Calculated properties

* Co [P63/mmc], interstitial C at the prismatic ⟨a⟩ edge dislocation, Burgers vector 1/3⟨11-20⟩, line along [0001], glide plane (1-100), one defect per 8.2 Å of line: RPBE (remark: the same calculation in r2SCAN missed its lab check in other metals) defect–dislocation binding energy, positive for attraction 0.49 eV
* GaN [P6<sub>3</sub>mc], oxygen interstitial at a perfect basal screw dislocation with b = 1/3⟨11-20⟩, Burgers vector 1/3⟨11-20⟩, line along ⟨11-20⟩, core structure: shuffle set, in the middle of a six-membered ring, one defect per 12.7 Å of line: DFT (r2SCAN) (remark: this method missed its lab check in Si; the core shifts or is rebuilt, so it depends on the defects' spacing) defect–dislocation interaction energy at defect charge q = 0, with attraction counted as positive 3.78 eV, defect–dislocation interaction energy at defect charge q = +1, with attraction counted as positive 3.66 eV
* GaAs [F-43m], B_Ga at the Ga core of the Lomer edge dislocation, Burgers vector 1/2⟨110⟩, line along ⟨110⟩, glide plane (001), core structure: 5/7 ring, one defect per 16.0 Å of line: DFT (r2SCAN) (remark: this method missed its lab check in Si; the clean dislocation would itself be charged; the crystal between the cell's cores is strongly sheared) defect–dislocation interaction energy at defect charge q = 0, with attraction counted as positive 1.09 eV
* AlN [P6<sub>3</sub>mc], titanium on the aluminum site at the undissociated basal-plane screw dislocation, Burgers vector 1/3⟨11-20⟩, line along ⟨11-20⟩, core structure: shuffle set, in the middle of a six-membered ring, one defect per 12.4 Å of line: HSE06 on r2SCAN geometries (remark: the same calculation in r2SCAN missed its lab check in Si) segregation energy to the dislocation with E<sub>F</sub> at VBM + 0.27 eV, sign chosen so that positive means attraction 0.65 eV, segregation energy to the dislocation with E<sub>F</sub> at VBM + 5.28 eV, sign chosen so that positive means attraction 1.88 eV